{"compound": "zinc-blende indium arsenide", "system": "W replacing In, 1 in 16", "method": "SevenNet-l3i5 (machine-learned potential)", "energy of substitution [eV]": 2.63}
{"compound": "B20 AlPt", "space_group": "P2₁3, no. 198", "system": "Ru replacing Pt, 1 in 16", "method": "MACE-MPA-0 (machine-learned potential)", "energy of substitution [eV]": 0.79}
{"compound": "AlRhY₄", "space_group": "F-43m, no. 216", "system": "Au replacing Rh, 1 in 4", "method": "PET-OMat-S (machine-learned potential)", "energy of substitution [eV]": 0.24}
{"compound": "MgCo6P4", "space_group": "P-6m2", "system": "S substituting for P (9-fold site), 1 in 12", "method": "PET-MAD-S 1.6 (machine-learned potential)", "energy of substitution [eV]": 1.40}